## La2AsTe in R-3m, No. 166
r²SCAN results
density: 6.24 g/cm^3
formation energy ΔEcp relative to the most competing phases: -14 meV atom⁻¹
cohesive energy (E_coh): 5.15 eV per atom
N(EF): 0.45 per eV per atom

## MoOBr4 in I4, No. 79
r²SCAN+D4 results
atomic volume: 26.6 A^3/atom

## MgHfSb in I4/mmm, No. 139
anisotropic Eliashberg theory in PBEsol results
Tc obtained by solving the anisotropic Eliashberg equations: 0.0 K

## YScS3 in Cmcm, No. 63
r²SCAN+rVV10 results
density: 3.73 g/cm^3
formation energy ΔEcp relative to the most competing phases: -6 meV atom⁻¹
cohesive energy (E_coh): 5.89 eV per atom
measured: YScS3 (orthorhombic, Pna21): density 3.63 g/cm³ (single crystal, X-ray density)

## Na2SnOTe in Immm, gap: own, wavelength: 589, thickness: 500
r²SCAN with independent particles and r²SCAN's gap, where absorption reaches 1 per μm results
remark: 0.44 eV above the gap
optical absorption edge taken at α = 1 μm⁻¹: 0.86 eV

## B6Bi in Pm-3m, No. 221
r²SCAN results
highest zone-centre vibrational wavenumber excluding the longitudinal-optical (LO) shift: 1218 cm-1
minimum optical vibrational frequency: 66 cm-1
root-mean-square vibrational frequency: 636 cm-1

## Ruddlesden-Popper Sr2ZrO4 in I4/mmm
r²SCAN+rVV10 results
density: 5.11 g/cm^3
formation energy ΔEcp relative to the most competing phases: 39 meV atom⁻¹
cohesive energy (E_coh): 6.48 eV per atom

## K2Ta4O11 in R-3c, No. 167
r²SCAN results
density: 7.71 g/cm^3
cohesive energy (E_coh): 6.83 eV per atom

## Lu3Y2Ge3 in Amm2
r²SCAN results
calculated E_gap: 0.00 eV

## HgSb2O6 in P-31m
r²SCAN, averaged at 300 K results
average hole effective mass: 1.19 m0

## Ra2CuHg in Amm2, No. 38
r²SCAN results
density: 7.66 g/cm^3
formation energy ΔEcp relative to the most competing phases: 92 meV atom⁻¹
cohesive energy (E_coh): 1.99 eV per atom
N(EF): 0.64 per eV per atom

## BaCrSe2 in Cmcm
r²SCAN results
conduction-band density of states effective mass: 1.18 m0
electron effective mass in the lightest direction: 0.69 m0
effective electron mass mn* in the direction of largest mass: 0.87 m0
CB to CB+1 separation ΔE at the CBM k-point: 0.54 eV
hole density-of-states effective mass: 8.87 m0
hole effective mass in the lightest direction: 1.25 m0